Computed values

compound	symmetry	case	functional	result
monoclinic ordered AuTe0.5S0.5	Cm, No. 8	-	r2SCAN+D4	calculated band gap 0.0 eV
trigonal GaO$_3$Si	P$\bar{3}$1m, trigonal	-	r2SCAN meta-GGA	theoretical density 4.22 g/cm^3; decomposition energy (negative if stable) 234 meV atom⁻¹; cohesive energy per atom 5.49 eV per atom
tetragonal LiRbS$_2$Zn	I$\bar{4}$m2, tetragonal	-	DD-r2SCANH with spin-orbit coupling	bandgap difference (lowest direct − fundamental, DD-r2SCANH) 0.00 eV
rhombohedral Ca$_3$FeO$_6$Rh	R$\bar{3}$c, rhombohedral	-	r2SCAN meta-GGA	magnetic moment per atom 0.0 μB/atom
tetragonal Ba$_3$O$_7$Ta$_2$	I4/mmm, tetragonal	-	r2SCAN meta-GGA	theoretical density 8.15 g/cm^3; cohesive energy per atom 6.58 eV per atom; total DOS at the Fermi energy 0.23 per eV per atom
Mn2GeO6	P-31m	-	HSE06 hybrid DFT	phonon mean free path at 50% cumulative lattice thermal conductivity at 300 K (BTE, HSE06) 62.9 nm; four-phonon scattering fraction for heat-carrying phonons at 300 K (BTE, HSE06) 3.0 %
hexagonal lithium diselenide	P6$_3$/mmc, hexagonal	-	HSE06 hybrid DFT	calculated band gap 1.0 eV
cubic Ge$_3$Sc$_4$	I$\bar{4}$3d, cubic	(310) surface plane	r2SCAN meta-GGA	surface energy σ 1.5 J m-2